DFT results

interstitial oxygen near the interface between amorphous SiO2 and the underlying amorphous InGaZnO4, d = 1.8 Å from interface 1 into a-SiO2, bonding: 2 Si (q = +2), 2 Si (q = -2) | hybrid DFT (HSE06) (remark: one site in one model; a metastable level; includes a wider rearrangement of the stack; the defect moves or rebonds away from this site; not converged with the cell's size; this method missed its lab check) | transition level above valence band of amorphous InGaZnO4 (+1/0) 0.78 eV | transition level below conduction band of amorphous InGaZnO4 (+1/0) 1.85 eV | transition level above valence band of amorphous SiO2 (+1/0) 1.28 eV | transition level below conduction band of amorphous SiO2 (+1/0) 6.19 eV